Calculated properties

| formula | case | method | remark | adsorption energy of the unreacted molecule (negative = exothermic) [eV] | reaction energy relative to the separated reactants [eV] |
|---|---|---|---|---|---|
| Si(100)-(2×1), with one Cl on each dimer atom | etch step (*Ge)2(*SiCl)SiCl + Cl2(g) → (*Ge)2SiCl2 + *SiCl2 (Cl2 breaking the Si-Si dimer bond; Ge in place of two of the site's Si neighbours), 1.18 nm² cell | ωB97M-V//r2SCAN+rVV10 | not checked against measurements | -0.17 | -1.83 |